DFT results

When a Ga atom (bonded to 4 O at 1.82 to 1.87 Å) (the lower in coupling of 2 such) in InGaZnO4 (amorphous) (pristine, quenched model 7) is calculated with r²SCAN with semicore states (remark: such values missed their lab check; a learned potential made the glass), the C_Q(⁷¹Ga) is 8.0 MHz.
We ran r2SCAN on a Ga atom (bonded to 4 O; 2.54 Å from the defect) at an O vacancy holding two H (charge +2; as one H on metal and a hydroxyl; the missing O was bonded to 3 Ga; nearest metals Ga at 1.8 Å, Ga at 1.9 Å, Ga at 2.4 Å, Ga at 3.1 Å and Ga at 3.5 Å) in amorphous Ga2O3 (remark: such values missed their lab check; a learned potential made the glass) and found that its C_Q(⁷¹Ga) is 8.2 MHz and its asymmetry parameter of the nuclear quadrupole interaction is 0.82.
We ran HSE06 on r²SCAN geometries on a Ga atom (bonded to 4 O; 2.62 Å from the defect) at interstitial H (charge -1; as a hydroxyl; nearest metals Ga at 2.3 Å, Zn at 2.4 Å, Zn at 2.5 Å, Ga at 2.6 Å and In at 2.8 Å) in a-In–Ga–Zn–O with cation ratio In:Ga:Zn = 1:1:2 (remark: such values missed their lab check; a learned potential made the glass; metals trap two of the electrons, and in HSE06 such forms are almost never as stable as charge +1; includes a lasting rearrangement of the glass; the sign means little, as η is near 1) and found that its C_Q(⁷¹Ga) is 12.1 MHz.
When a Ga atom (bonded to 5 O; 2.70 Å from the defect) at an O vacancy holding two H (charge +2; as one H on metal and a hydroxyl; the missing O was bonded to 1 In and 2 Ga; nearest metals Ga at 1.6 Å, Ga at 2.0 Å, In at 2.6 Å, Ga at 3.2 Å and Ga at 3.3 Å) in a-In–Ga–Zn–O with cation ratio In:Ga:Zn = 1:4:1 is calculated with LAK on r²SCAN geometries (remark: such values missed their lab check; a learned potential made the glass), the C_Q(⁷¹Ga) is -24.5 MHz.
We ran HSE06 on r²SCAN geometries on a Ga atom (bonded to 4 O; 3.46 Å from the defect) at interstitial H (charge +1; as a hydroxyl; nearest metals Ga at 2.4 Å, Ga at 2.5 Å, Ga at 2.5 Å, Ga at 2.7 Å and In at 3.2 Å) in amorphous In-Ga-Zn oxide (In:Ga:Zn = 1:3:2) (remark: such values missed their lab check; a learned potential made the glass) and found that its C_Q(⁷¹Ga) is 15.5 MHz.
We ran HSE06 on r²SCAN geometries on a Ga atom (bonded to 4 O at 1.80 to 1.90 Å) in gallium zinc oxide (amorphous, 2 Ga per 1 Zn) (pristine, quenched model 1) (remark: such values missed their lab check; a learned potential made the glass) and found that its C_Q(⁷¹Ga) is -24.1 MHz.
When a Ga atom (bonded to 4 O at 1.80 to 1.86 Å) (the lower in coupling of 2 such) in a-In–Ga–Zn–O with cation ratio In:Ga:Zn = 2:2:1 (pristine, quenched model 2) is calculated with r²SCAN with semicore states (remark: such values missed their lab check; a learned potential made the glass; the sign means little, as η is near 1), the C_Q(⁷¹Ga) is -15.6 MHz.
We ran HSE06 on r²SCAN geometries on a Ga atom (bonded to 4 O; 2.47 Å from the defect) at an O vacancy holding two H (charge 0; as two H on metals; the missing O was bonded to 1 In, 1 Ga and 2 Zn; nearest metals In at 1.9 Å, Ga at 2.0 Å, Zn at 2.1 Å, Zn at 2.2 Å and Zn at 3.6 Å) in a-In–Ga–Zn–O with cation ratio In:Ga:Zn = 2:1:1 (remark: such values missed their lab check; a learned potential made the glass) and found that its C_Q(⁷¹Ga) is 13.5 MHz.
When a Ga atom (bonded to 4 O at 1.81 to 1.88 Å) in amorphous Ga-Zn oxide (Ga:Zn = 5:1) (defect-free, quenched sample 1) is calculated with HSE06 on r²SCAN geometries (remark: such values missed their lab check; a learned potential made the glass), the C_Q(⁷¹Ga) is -10.9 MHz.
When a Ga atom (bonded to 5 O at 1.85 to 2.00 Å) in indium gallium oxide (amorphous, 1 In per 2 Ga) (pristine, quenched model 1) is calculated with HSE06 on r²SCAN geometries (remark: such values missed their lab check; a learned potential made the glass), the C_Q(⁷¹Ga) is -17.7 MHz.
We ran r²SCAN with semicore states on a Ga atom (bonded to 5 O at 1.84 to 2.20 Å) in indium gallium oxide (amorphous, 1 In per 1 Ga) (pristine, quenched model 3) (remark: such values missed their lab check; a learned potential made the glass) and found that its C_Q(⁷¹Ga) is -19.4 MHz.